DFT results

Ga6TeSe2S3, 2D form, uniaxial strain εxx = +1.6%, x ∥ shortest lattice vector / optB88-vdW (remark: doubtful) / E_vac − E_CBM: 4.22 eV
ZrSSe, 2D form / DFT (PBEsol) (remark: doubtful) / E_vac − E_CBM: 5.18 eV
GaTe, 2D form, biaxial strain ε∥ = -0.75% / PBE+D3(BJ) / E_vac − E_CBM: 3.77 eV
WSeTe, 2D form, biaxial strain ε∥ = +2% / rev-vdW-DF2 (remark: doubtful) / E_vac − E_CBM: 4.28 eV
InGaS2, 2D form / HSE06@PBE (remark: doubtful) / E_vac − E_CBM: 3.76 eV
HfSe2, 2D form, cell parameters taken from HfS2 / hybrid DFT (HSE06) / E_vac − E_CBM: 4.90 eV
Ge2SSe, sheet / DFT (PBE) / E_vac − E_CBM: 3.24 eV
MnFeP2Se6, sheet / DFT (PBEsol) / E_vac − E_CBM: 4.52 eV
GaSbSe3, 2D form / r²SCAN+SOC (remark: doubtful) / E_vac − E_CBM: 4.45 eV
SnGe3Se4, 2D form, biaxial strain ε∥ = -1.6% / HSE06@PBE (remark: doubtful) / E_vac − E_CBM: 3.20 eV
Sb2Te3, 2D form / hybrid DFT (HSE06) / E_vac − E_CBM: 4.23 eV
GeTaVS6, 2D form / DFT (r2SCAN) / E_vac − E_CBM: 5.38 eV